Computed values

- nickel vanadium oxide NiVO₃ (P1̄): r²SCAN+U calculated Eg (direct) 1.20 eV
- Pd₅Pt₂Cu intermetallic (Immm): r2SCAN bulk modulus B 206 GPa
- MnAu₁₂In₃ intermetallic (P4/mmm): r2SCAN first-neighbor distance r(Au–Au) 2.87 angstrom, distance between the nearest manganese and gold atoms 2.87 angstrom, distance between the nearest gold and indium atoms 2.94 angstrom
- Mg₃Ag₂Ga₃ intermetallic (Cmcm): r2SCAN absorption cross section per particle volume (C_abs/V) for a small sphere immersed in water, 400 to 700 nm 11 μm²/μm³, absorption cross section per particle volume (C_abs/V) for a small sphere immersed in water, 700 to 1350 nm 3.4 μm²/μm³